Computed values

| formula | symmetry | case | functional | remark | result |
|---|---|---|---|---|---|
| AuAgPd8 | P2/m | with the lattice vectors of Cu8AgAu | vdW-DF3-opt1 | - | density of states within about 0.2 eV of the Fermi energy 1.434 states/eV per atom |
| InPdPt2Mg4 | R-3m | - | r2SCAN meta-GGA | - | density of states within about 0.2 eV of the Fermi energy 0.263 states/eV per atom; Hill-averaged shear modulus GH 34.57 GPa; isotropic Young's modulus in the Voigt–Reuss–Hill (VRH) scheme 93.05 GPa; single-crystal elastic constant C11 170.5 GPa; single-crystal elastic constant C12 79.11 GPa; single-crystal elastic constant C13 55.68 GPa |
| CuNi4Mo | I422 | - | DFT (PBEsol) | - | density of states within about 0.2 eV of the Fermi energy 0.991 states/eV per atom |
| AgGe | P6/mmm | - | DFT-LDA | doubtful | density of states within about 0.2 eV of the Fermi energy 0.467 states/eV per atom |
| ordered CdS0.5Te0.5 | P4/mmm | - | DFT-LDA | - | density of states within about 0.2 eV of the Fermi energy 0.266 states/eV per atom; Fermi-surface average of vF 5.346 10⁵ m/s |
| Fe2YC6 | P-31m | - | optB88-vdW+U+SOC | doubtful: the cell's symmetry or starting geometry may have kept it from a lower structure | density of states within about 0.2 eV of the Fermi energy 0.434 states/eV per atom |
| ZrGaZn2 | I4/mmm | - | MS1 | - | density of states within about 0.2 eV of the Fermi energy 0.539 states/eV per atom; Fermi-surface average of vF 5.821 10⁵ m/s |
| Ru4ReV5 | P4/mmm | - | optPBE-vdW | - | density of states within about 0.2 eV of the Fermi energy 1.532 states/eV per atom |